With DFT-HSE06, we obtain for a (100)-oriented surface of BaIr2Sn2 (P4/nmm, No. 129) (6.8 Å film) a work function φ of 3.49 eV.
Calculations on a neutral Bi vacancy (V(Bi)) in Pd3Au4Bi (I4/mmm, No. 139) (32-atom cell) with DFT-r2SCAN yield an avg. 1NN radial relaxation around the defect (+ outward, − inward) of -0.090 Å and a maximum atomic displacement in the host lattice of 0.095 Å.
Calculations on a (11-20)-oriented surface of TaV3Ga2C2 (P3m1, No. 156) (5.9 Å film) with DFT-PBEsol yield an electronic density of states near the Fermi level (within about 0.2 eV) of 0.733 states/eV per atom.
Calculations on a neutral K vacancy (V(K)) (site 2 of 2) in K2CoSnO4 (I-4, No. 82) (32-atom cell) with DFT-r2SCAN yield an avg. 1NN radial relaxation around the defect (+ outward, − inward) of 0.070 Å and a maximum atomic displacement in the host lattice of 0.233 Å.